{"formula": "cubic titanium carbide (TiC)", "sg": "Fm-3m", "case": "iron diffusion by exchange with a vacancy, on C's site, paired with a vacancy of C", "xc": "r2SCAN meta-GGA", "remark": "this method missed its lab check; a lower path may be missing", "activation energy of diffusion at a fixed vacancy concentration [eV]": 2.13}